DFT results

compound; symmetry; system; method; remark; result
wurtzite GaN; P63mc; B on Ga's site next to Fe on Ga's site, charge -1, spin 2, about C1 symmetry, nucleus: Ga with 4 N at 1.91 to 1.97 Å, 3.19 Å from the atom with the most spin; PBEsol on HSE06 geometries; the isotropic part lacks core polarization; "isotropic ⁶⁹Ga hyperfine coupling a 13.6 MHz; axial ⁶⁹Ga hyperfine coupling b (A∥ = a + 2b) 0.68 MHz"
bilayer of GaSe-type In2SSe (S-In-In-Se from the bottom) with its upper layer shifted 7/12 of the cell's long diagonal from AbbA AbbA stacking; -; sites lettered from the bottom, anions in capitals, AbbA BccB is at 1/3; r2SCAN+rVV10; not checked against measurements; "energy relative to AbbA BccB stacking 11.57 meV per unit cell; interlayer spacing between the facing atomic planes 3.154 Å; electrostatic potential step (vacuum above minus below) 314.0 mV"
amorphous Ga-Zn mixed oxide with a molar Ga-to-Zn ratio of 1:5; -; "O atom (bonded to 4 Zn; 3.05 Å from the defect) at an O vacancy (charge 0; the missing O was bonded to 5 Zn; nearest metals Zn at 1.9 Å, Zn at 2.0 Å, Zn at 2.1 Å, Zn at 2.4 Å and Zn at 2.6 Å)"; r2SCAN meta-GGA; "not checked against measurements; a learned potential made the glass; with the core hole its sign may differ"; "initial-state O 1s binding-energy shift (relative to its element's mean in the defect-free film) 0.15 eV; initial-state O 1s binding-energy shift (relative to the same atom without the defect) -0.01 eV"
amorphous In-Ga-Zn oxide (In:Ga:Zn = 1:1:2); -; "O atom (bonded to 1 In, 1 Ga and 1 Zn; 2.93 Å from the defect) at an O vacancy with one H 2.4 Å away (charge -1; as H on metal; the missing O was bonded to 1 In, 1 Ga and 2 Zn; the metals nearest to the vacant site are Zn at 1.5 Å, Zn at 1.6 Å, In at 2.0 Å, Ga at 3.0 Å and Ga at 3.6 Å)"; r2SCAN meta-GGA; "not checked against measurements; a learned potential made the glass; it may ionize in a larger cell; metals trap two of the electrons, and in HSE06 such forms are almost never as stable as charge +1; includes a lasting rearrangement of the glass; without the cell's charged background, about 0.2 eV higher per unit of positive charge; with the core hole its sign may differ"; "initial-state O 1s binding-energy shift (relative to its element's mean in the defect-free film) -0.43 eV; initial-state O 1s binding-energy shift (relative to the same atom without the defect) 0.29 eV"
O_i in a-In-Ga-Zn-O (In:Ga:Zn = 3:2:1); -; -; r2SCAN meta-GGA; "a learned potential made the glass; not checked against measurements, and a related check on crystals missed"; standard deviation over sites of the transition level (0/-2) 0.19 eV
amorphous In-Zn mixed oxide with a molar In-to-Zn ratio of 5:1; -; O atom (bonded to 4 In at 2.07 to 2.23 Å), quenched structure 4, no defects; HSE06 on r2SCAN geometries; "such values missed their lab check; a learned potential made the glass"; quadrupole coupling C_Q of ¹⁷O -3.17 MHz
gas-phase formation of Sn(CH₃)₄ and Al(CH₃)₂Cl from Sn(CH₃)₃Cl and Al(CH₃)₃ via ligand exchange; -; -; transition-state theory with Eckart tunneling on ωB97M-V//ωB97X-D3(BJ); not checked against measurements; "log10 of the reaction probability per collision (100 °C, high-pressure limit) -8.3; log10 of the reaction probability per collision (200 °C, high-pressure limit) -7.8; log10 of the reaction probability per collision (300 °C, high-pressure limit) -7.5; log10 of the reaction probability per collision (400 °C, high-pressure limit) -7.2"
periodic (110) heterostructure of alternating SrTiO₃ and SrZrO₃ perovskite layers; -; 2 cation layers alternating with 2, unstressed Pc phase; DD-PBE0 on r2SCAN+rVV10 geometries; not checked against measurements; computed band gap 4.47 eV
amorphous In-Ga mixed oxide with a molar In-to-Ga ratio of 1:1; -; "O atom (bonded to 2 In and 2 Ga; 3.22 Å from the defect) at interstitial H (charge -1; as a hydroxyl; nearest metals Ga at 2.4 Å, In at 2.7 Å, In at 2.8 Å, Ga at 3.0 Å and Ga at 3.1 Å)"; r2SCAN meta-GGA; "such values missed their lab check; a learned potential made the glass; it may ionize in a larger cell; metals trap two of the electrons, and in HSE06 such forms are almost never as stable as charge +1"; "quadrupole coupling C_Q of ¹⁷O 2.41 MHz; field-gradient asymmetry η 0.55"
bare Ir(111) surface; -; "band of the umbrella of CH3 bonded to Pt (the lower in wavenumber of 2 such; 2 modes per cell) at the reacting site after the step Pt(MeCp)Me3 → C9H15Pt* + H* (Pt(MeCp)Me3 dissociates at a C-H bond of the ring's methyl), lateral cell size 1.0 nm²"; rev-vdW-DF2; "not checked against measurements; the product may have lower forms"; infrared intensity (per cell, field normal to the surface) 0.2 km/mol
Os; P63/mmc; F trapped at a vacancy, vacancies in equilibrium, under 1 bar of F2, if no compound forms; RPBE on rescaled r2SCAN geometries; not checked against measurements; "log10 of the solubility in F atoms per host atom (100 °C) -48.7; log10 of the solubility in F atoms per host atom (400 °C) -28.8; log10 of the solubility in F atoms per host atom (800 °C) -19.4"
3C-carborundum; F-43m; Ru-for-Si substitution, 3C polytype, charge +1, spin 1/2, about D2d symmetry, nucleus: C with 3 Si at 1.90 to 1.92 Å and 1 Ru at 1.96 Å, 1.96 Å from the atom with the most spin, mean of 4 alike; PBEsol on HSE06 geometries; -; "isotropic ¹³C hyperfine coupling a -6.06 MHz; axial ¹³C hyperfine coupling b (A∥ = a + 2b) 3.64 MHz; net spin on the atom (in its Voronoi cell) 0.036 electrons"
AlSb (aluminium antimonide); F-43m; Te_Sb substitutional defect at a 30° Shockley partial with Al core, Burgers vector 1/6⟨112⟩, line along ⟨110⟩, glide plane (111), core structure: glide set, with its core atoms paired along the line, one defect per 17.5 Å of line; r2SCAN meta-GGA; -; "distance from Te to its nearest atom (in the bulk, charge +1) 2.77 Å; Löwdin charge of Te (in the bulk, charge +1) 0.12 e"
amorphous In-Ga-Zn-O (In:Ga:Zn = 2:3:1); -; "O atom (of a hydroxyl; neighbours In at 2.20 Å (which has 6 O), In at 2.22 Å (6 O); H at 0.974 Å; 0.97 Å from the defect) at interstitial H (charge +1; as a hydroxyl; nearest metals Ga at 2.6 Å, In at 2.7 Å, In at 2.7 Å, Zn at 3.2 Å and Ga at 3.2 Å)"; r2SCAN meta-GGA; "not checked against measurements; a learned potential made the glass; includes a lasting rearrangement of the glass; without the cell's charged background, about 0.2 eV higher per unit of positive charge; with the core hole its sign may differ"; "initial-state O 1s binding-energy shift (relative to its element's mean in the defect-free film) 0.33 eV; initial-state O 1s binding-energy shift (relative to the same atom without the defect) 0.51 eV"
clean bixbyite In₂O₃(111) surface; -; intact adsorbed SiMe3(NMe2), at a coverage of 0.56/nm²; r2SCAN on r2SCAN+rVV10 geometries; -; shift of the vacuum level by the adsorbate (relative to the adsorbate-free surface) -0.60 eV
wurtzite zinc monoxide; P6₃mc; S-for-O substitution adjacent to a S-for-O substitution, charge +1, spin 1/2, about Cs symmetry, nucleus: Zn with 3 O at 1.93 to 1.94 Å and 1 S at 2.34 Å, 2.34 Å from the atom with the most spin, mean of 2 alike; DD-PBE0 on HSE06 geometries; this charge is never the stable one; "quadrupole coupling eQVzz/h of ⁶⁷Zn 28.1 MHz; net spin on the atom (in its Voronoi cell) 0.040 electrons"